Computed values

* TiTa2GeC2 (P63/mmc): r²SCAN magnetic moment per atom 0.00 μB/atom
* ordered Hg$_{0.5}$Cd$_{0.5}$S (#33): r2SCAN+rVV10 magnetic moment per atom 0.00 μB/atom
* Sr-gehlenite (Sr$_2$Al$_2$SiO$_7$) (#113): r²SCAN magnetic moment per atom 0.00 μB/atom
* Nb$_2$BS (#194): r²SCAN magnetic moment per atom 0.00 μB/atom